With DFT-PBEsol, we obtain for ordered Sr0.5Ca0.5GaHF4 in I4/mmm, no. 139 (+2% biaxial strain parallel to (100), zero out-of-plane strain) (remark: doubtful) an electron effective mass of 2.67 m0.
With PET-MAD-S 1.6+D3(BJ) (machine-learned potential), we obtain for Mg2Cl3Br in P3m1 an elastic stiffness constant C44 of 7.89 GPa.
Calculations on Mo7CrN8 in P3m1, no. 156 with TPSS (remark: doubtful: the average over energy may be far from the value at the Fermi level itself, and can even change the other way) yield a N(E) within ~0.4 eV of EF of 0.426 states/eV per atom.
Calculations on AgNO3 in R-3c, no. 167 with DFT-PBE yield a calculated bandgap energy of 0.00 eV.